At the DD-PBE0 on HSE06 geometries level, the N<sub>Si</sub>–Au<sub>Si</sub> pair in c-silicon (charge -1, spin 1/2, about Cs symmetry) shows a total gold spin population of 0.19 electrons, a total nitrogen spin population of 0.01 electrons and a total silicon spin population of 0.80 electrons.